First-principles data

low-density amorphous InGaZnO4 (5.24 g/cm³), O atom (bonded to 2 Ga and 1 Zn; 2.16 Å from the defect) at interstitial H (charge +1; as a hydroxyl; nearest metals Ga at 2.4 Å, Ga at 2.5 Å, Ga at 2.5 Å, Ga at 2.6 Å and Zn at 2.8 Å) by HSE06 on r2SCAN geometries (remark: such values missed their lab check; a learned potential made the glass) → quadrupole coupling C_Q of ¹⁷O 4.89 MHz